Simulation summary

crystal; space group; experimental value; method; density [g/cm^3]; ΔE vs. competing phases [meV atom⁻¹]; cohesive energy E_c [eV atom⁻¹]
ScMg7TlSi7F48; P1; -; r2SCAN; 3.42; 33; 4.95
lutetium pyrosilicate; P41212; Lu2Si2O7 (thortveitite type, monoclinic, C2/m): density = 6.23 g/cm³; r2SCAN; 6.70; 9; 6.92
Zr6GeTa2O18; P21; -; r2SCAN; 6.09; 48; 7.24
PdSr3O4; Pmm2; -; r2SCAN; 5.69; 44; 5.02